DFT results

## orthorhombic In<sub>2</sub>Ga<sub>2</sub>As<sub>3</sub>Sb (Amm2)
GGA-PBEsol results
enthalpy of formation: -0.2 eV atom⁻¹

## orthorhombic Al<sub>4</sub>GaSb<sub>4</sub>As (Imm2)
vdW-DF-cx results
remark: doubtful: it includes the strain energy of another functional's geometry
enthalpy of formation: -0.2 eV atom⁻¹

## orthorhombic Ba<sub>3</sub>SiO (Imma)
LDA results
remark: doubtful: it includes the strain energy of another functional's geometry
enthalpy of formation: -1.3 eV atom⁻¹

## cubic CoMn (Pm-3m)
SCAN+rVV10 results
enthalpy of formation: -0.1 eV atom⁻¹